Computed values

At the PET-OMAD-S (machine-learned potential) level, ScPdAu₄ (C2/m) shows a bulk modulus of 157 GPa. According to r2SCAN, a (1 0 0)-oriented surface of NaBaAgSnSe₄ (I-4) (14.8 Å film) has an electron affinity of 4.06 eV. According to PBEsol, a neutral Ni-on-Fe antisite defect (next to 4 Ni and 8 Pd) in MnFe₂Pd₄Ni₅ (P4mm) (48-atom cell, from the pure elements) has a formation energy of 0.47 eV. At the OFR2 level, ordered VSe₀.₇₅S₁.₂₅ (Cm) shows a magnetic moment of 0.31 μB per atom. According to r2SCAN, a neutral vacant As site in InAl₂NAs₂ (I-4m2) (30-atom cell) has a net spin moment of the cell of 1 μB and a largest spin moment on one atom of 0.050 μB. At the HSE06 level, the (100) surface of SrMgIn3 (I-4m2) (4.7 Å film) (remark: doubtful) shows a work function of 3.41 eV. According to optPBE-vdW, a neutral O interstitial in vanadium (Pm-3n) (32-atom cell, from the pure elements) (remark: doubtful: it includes the strain energy of another functional's geometry) has a formation energy of -3.82 eV. According to PBEsol, a (110)-oriented film of BaY₂Ag₃ (about 8 Å thick (on the ordered crystal's own axes), with Eu for the outermost Ba) has a density of states within about 0.2 eV of the Fermi level of 1.028 states/eV per atom, a spin polarisation near the Fermi level of 13.21 % and a largest spin moment on one atom of 6.992 μB.